Simulation summary

When Ti2NbMoS8 (Pmm2) (+2% uniaxial strain along [100]) is calculated with DFT-r2SCAN, the density of states N(E) averaged over approximately EF ± 0.4 eV is 0.387 states/eV per atom.

We ran rVV10 on rhombohedral CS2 (R-3c) (at 1 GPa) and found that its harmonic average of the effective mass of holes over crystal directions is 1.666 m_e and its optical transition energy (median) is 3.926 eV.